Calculated properties

crystal, space group, system, method, remark, result
the gas-phase dissociation Ni(OH)(acac) → Ni(OH) + acac, -, acac: acetylacetonato, r2SCAN-D4//ωB97X-D3(BJ), not checked against measurements, 0 K bond dissociation energy 4.40 eV
"amorphous mixed oxide of indium, gallium and zinc in the atomic proportions 2:2:1", -, "O atom (bonded to 1 In, 2 Ga and 1 Zn; to 1 In and 2 Ga without the defect; 3.47 Å from the defect) at interstitial H (charge +1; as a hydroxyl; nearest metals Ga at 2.4 Å, In at 2.5 Å, Ga at 2.5 Å, Zn at 2.6 Å and Ga at 2.9 Å)", LAK on r2SCAN geometries, such values missed their lab check; a learned potential made the glass, ¹⁷O NMR quadrupolar coupling parameter C_Q -3.70 MHz
Pd2Sn, Pnma, "r2SCAN structure, axes b < a < c", PBEsol + Boltzmann transport with a constant mean free path, the same calculation in r2SCAN missed its lab check, single-band carrier concentration at 295 K from the absolute value of the mean RH 6.02 ×10²² cm⁻³; Hall mobility μH at 295 K per nanometer of mean free path 0.725 cm²/(V s)
gaseous SiF3(OCH2CF3)⁻, -, "doublet, anion of: trifluoro(2,2,2-trifluoroethoxy)silane", ωB97X-D3(BJ), the ion is at best metastable, zero-point vibrational energy 1.517 eV
"methylated amorphous SiO2 as a model for SiOCH, with 2.8 Si–CH3 nm⁻² and 1.4 OH nm⁻²", -, "reaction O-[C4H12NSi]* + MoCl5 → O-MoCl4* + [C4H12NSi]Cl at a full inhibitor layer of bis(dimethylamino)dimethylsilane (bound by SiMe2(NMe2)2 + H* → SiC4H12N* + C2H7N; 0.7 per nm²), 1.45 nm² supercell", HSE06-D3(BJ)//r2SCAN+rVV10, not checked against measurements; one patch of a glass that a learned potential made; the slab may have a lower form, saddle-point energy relative to the isolated reactants 2.04 eV; reaction energy from the separated reactants to the adsorbed products -0.80 eV; ΔEr for non-interacting reactants going to non-interacting products -0.05 eV
reaction Ir(MeCp)(cod)(g) + 9/2 CH3OH(g) → Ir(s) + 7 C2H4(g) + 9/2 HCHO(g), -, "cod: 1,5-cyclooctadiene", ωB97M(2) with measured sublimation enthalpies, the same calculation in ωB97M-V missed its lab check, ΔrH(298 K) 7.31 eV
non-polar orthorhombic (Pbcn) Hf0.5Zr0.5O2 with Mo on 12.5% of the cation sites and charge-compensating vacancies on 6.25% of the cation sites, -, "fully relaxed, single Zr14Hf12Mo4O64 SQS", DFT (PBEsol), not checked against measurements, ΔE vs. Pca2_1 -8.6 meV per formula unit
monoclinic ZrO2, P21/c, "Hg on Zr's site, net spin 0 μB at charge 0 and 1 μB at charge -1, in a metastable form at charge -1", HISS, one charge is never the lowest (negative U); this method missed its lab check, (0/-1) level relative to the valence band maximum 4.77 eV; (0/-1) level's depth below the conduction band minimum 1.37 eV